| Compound | Space group | Functional | Bulk modulus K [GPa] |
|---|---|---|---|
| NiCo3Ru | Cmcm | SevenNet-l3i5 (machine-learned potential) | 234 |